First-principles data

[r2SCAN meta-GGA] monoclinic GeMnN5Si2 in #8: largest site-resolved magnetic moment = 3.14 μB, magnetic polarization J = 0.00 T, energy change from FM to the most stable non-FM ordering = -91 meV per magnetic atom
[PBEsol with the coupling to phonons] hexagonal AsCrTi in #189: linear specific heat coefficient = 5.04 mJ/(mol K²)
[PBEsol+DMFT at 600 K with a fixed double counting, paramagnetic] TiMo in Pm-3m, double counting: fixed, kelvin: 600: paramagnetic DMFT band gap = 0.0 eV, DMFT mass enhancement 1/Z = 1.10, DMFT Sommerfeld coefficient per mole of formula units = 10.1 mJ/(mol K²), largest screened local moment along one axis from paramagnetic DMFT = 0.20 μB, largest instantaneous local magnetic moment along one axis from DMFT = 1.78 μB
[r2SCAN meta-GGA] rhombohedral lithium beryllium phosphate in #146: shear elastic modulus = 62 GPa, Young's modulus of elasticity = 156 GPa
[r2SCAN+rVV10] tetragonal titanyl nitrate in #114: E_f = -1.2 eV per atom
[r2SCAN meta-GGA] monoclinic Ag3Cu4O8 in #12: E_f = -0.5 eV per atom
[r2SCAN meta-GGA] orthorhombic Mn3Ni2O8 in #31: largest site-resolved magnetic moment = 2.49 μB, magnetic polarization J = 0.46 T, energy change from FM to the most stable non-FM ordering = -82 meV per magnetic atom
[r2SCAN+rVV10] HgTl2Te in P4/mmm: E_f = -0.2 eV per atom
[r2SCAN+U] monoclinic BaCo2O5Ru in #8: E_f = -1.7 eV per atom
[r2SCAN meta-GGA] monoclinic C2FeLa in #9: atomic volume = 14 A^3/atom
[r2SCAN meta-GGA] orthorhombic zirconium digermanide in #63: volumetric mass density = 7.16 g/cm3, ΔE vs. competing phases = -44 meV per atom, Fermi-level density of states = 0.26 per eV per atom
[r2SCAN+rVV10] monoclinic Ba2Pb2Sn4Sr in #12: atomic volume = 35 A^3/atom
[PBEsol+DMFT at 600 K with no U on the anions, paramagnetic] orthorhombic CaCo3O6 in #63, double counting: following, bands: pbesol, kelvin: 600: paramagnetic DMFT band gap = 0.0 eV, DMFT mass enhancement 1/Z = 1.39, DMFT Sommerfeld coefficient per mole of formula units = 28.7 mJ/(mol K²), largest screened local moment along one axis from paramagnetic DMFT = 0.29 μB, largest instantaneous local magnetic moment along one axis from DMFT = 1.27 μB
[r2SCAN meta-GGA] tetragonal Ba2LaNO6Tc2 in #139: shear elastic modulus = 68 GPa, Young's modulus of elasticity = 178 GPa
[r2SCAN meta-GGA] LiScCoSb in F-43m: atomic volume = 15 A^3/atom
[r2SCAN+rVV10] NiTiB6N6F6 in P-3 (remark: the magnetic order is undecided): magnetic moment = 0.1 μB per atom